formula	symmetry	functional	remark	mixing energy relative to Fe<sub>2</sub>AlO<sub>4</sub> and Fe<sub>2</sub>GeO<sub>4</sub> in the Fd-3m structure [meV atom⁻¹]
Fe4AlGeO8	F-43m	r2SCAN meta-GGA	doubtful: it includes the strain energy of another functional's geometry	-7.820